Task: estimate the r2SCAN+rVV10 result for (Sc + Mo)-doped rutile TiO₂ (8-f.u. cell, Ti sites substituted with 2 Sc and 1 Mo) (lowest-energy atomic arrangement found, Imm2 after optimization at zero stress) (remark: not checked against measurements).
Answer: effective coordination number of Mo 4.4, maximum displacement of molybdenum atoms from their ideal sites 0.32 Å, average distance from Sc to its bonded neighbors 2.086 Å, minimum first-shell bond length R_min of Sc 2.050 Å, effective coordination number of Sc 5.9 and maximum displacement of scandium atoms from their ideal sites 0.12 Å